Simulation summary

(110)-oriented orthorhombic TiNbGa2 surface in Pmmm, 4.5 Å thick layer / LDA / ⟨d_NN⟩ 2.766 angstrom / geometric slab thickness excluding atomic radii 2.908 angstrom / minimum distance between any two atoms 2.761 angstrom
black As, freestanding sheet, layer count 5 / r²SCAN+D3(BJ) / ⟨d_NN⟩ 2.470 angstrom / thickness excluding van der Waals radii 24.56 angstrom / mean interlayer distance 5.545 angstrom